Simulation summary

Compound, Case, Functional, Remark, Result
interstitial O near the SiO2/Si(001) interface, "0.4 Å into the Si from interface 1, bonded to 2 Si at charge +2, bonded to 2 Si at charge -2", HSE06, one site in one model; one charge is only metastable; includes a wider rearrangement of the stack; the defect moves or rebonds away from this site; its depth differs with its charge; this method missed its lab check; includes rebonding, vertical level above valence band of Si (charge +1 to 0) 1.14 eV; relaxation energy after the vertical transition (charge +1 to 0) 3.72 eV; mass-weighted displacement ΔQ between the charge states (+1/0) 16.2 amu^½ Å
O vacancy near the interface of ZrO2 on SiO2 on Si(001), "0.8 Å into the amorphous SiO2 from interface 3, the second interface of SiO2 with ZrO2, at a site bonded to 1 Si + 2 Zr", HSE06, one site in one model; one charge is only metastable; a nearby site is lower; a lower state of another sort isn't counted; this method missed its lab check; includes rebonding, vertical level above valence band of Si (charge -1 to 0) 0.10 eV; relaxation energy after the vertical transition (charge -1 to 0) 1.26 eV; mass-weighted displacement ΔQ between the charge states (0/-1) 6.8 amu^½ Å